DFT results

Compound, Space group, Case, Method, Result
CuZr, Pm-3m, +3% biaxial strain in the (111) plane, EAM (force field), "energy relative to the unstrained cell 20.83 meV/atom; mean in-plane stress, positive in tension 6.232 GPa"
MoO3, Cmcm, "+3% biaxial strain in the (010) plane, other dimensions held", rev-vdW-DF2, "energy relative to the unstrained cell 28.31 meV/atom; mean in-plane stress, positive in tension 11.70 GPa"
CrFeB2, I41md, "+2% uniaxial strain along [110], other dimensions held", SevenNet-l3i5 (machine-learned potential), "energy relative to the unstrained cell 4.493 meV/atom; uniaxial stress, positive in tension 8.388 GPa"
rhombohedral scandium aluminum indium oxide ScAlIn2O6, R3, +1.2% biaxial strain in the (10-10) plane, PET-OMAD-S (machine-learned potential), "energy relative to the unstrained cell 2.918 meV/atom; mean in-plane stress, positive in tension 3.414 GPa"
trigonal tantalum vanadium carbide Ta5VC6, P-3m1, +1.5% uniaxial strain along [11-20], PET-OMat-S (machine-learned potential), "energy relative to the unstrained cell 3.138 meV/atom; uniaxial stress, positive in tension 6.090 GPa"
rhombohedral InGaPAs, R3m, +1.2% biaxial strain in the (0001) plane, DFT (LDA), "energy relative to the unstrained cell 2.727 meV/atom; mean in-plane stress, positive in tension 1.623 GPa"
rhombohedral tungsten titanium carbide WTi3C4, R-3m, "+2% biaxial strain in the (0001) plane, other dimensions held", PET-OMat-S (machine-learned potential), "energy relative to the unstrained cell 16.49 meV/atom; mean in-plane stress, positive in tension 12.40 GPa"
hexagonal CsMgCl3, P63/mmc, -0.5% biaxial strain in the (0001) plane, PET-OMat-S+D3(BJ) (machine-learned potential), "energy relative to the unstrained cell 0.169 meV/atom; mean in-plane stress, positive in tension -0.199 GPa"
tetragonal scandium aluminum nitride Sc2AlN3, I4/mmm, -2.4% biaxial strain in the (110) plane, PET-OMat-S+D3(BJ) (machine-learned potential), "energy relative to the unstrained cell 19.35 meV/atom; mean in-plane stress, positive in tension -13.17 GPa"
triclinic Ga4PAsSb2, P1, +2.25% uniaxial strain along [100], DFT-PBE, "energy relative to the unstrained cell 3.522 meV/atom; uniaxial stress, positive in tension 1.986 GPa"
tetragonal barium zirconium titanium oxide Ba3ZrTi2O9, P4/mmm, +4.5% shear strain between [110] and [001], DFT (r2SCAN), energy relative to the unstrained cell 9.625 meV/atom; shear stress 5.079 GPa
monoclinic hafnium niobium titanium carbide HfNb2TiC4, C2/m, -1.5% biaxial strain in the (100) plane, MACE-MPA-0 (machine-learned potential), "energy relative to the unstrained cell 9.184 meV/atom; mean in-plane stress, positive in tension -8.800 GPa"
monoclinic lithium niobate (LiNbO3), C2/m, +1.6% uniaxial strain along [100], MACE-MPA-0 (machine-learned potential), "energy relative to the unstrained cell 1.262 meV/atom; uniaxial stress, positive in tension 2.065 GPa"
orthorhombic SiGe, Pmma, -1.2% biaxial strain in the (100) plane, DFT-PBEsol, "energy relative to the unstrained cell 3.661 meV/atom; mean in-plane stress, positive in tension -2.269 GPa"
orthorhombic In5Sb4Bi, Imm2, -1.5% biaxial strain in the (001) plane, PET-OMat-S (machine-learned potential), "energy relative to the unstrained cell 2.190 meV/atom; mean in-plane stress, positive in tension -0.665 GPa"
wurtzite zinc oxide, P6_3mc, +1.5% biaxial strain in the (0001) plane, BLYP, "energy relative to the unstrained cell 3.340 meV/atom; mean in-plane stress, positive in tension 3.116 GPa"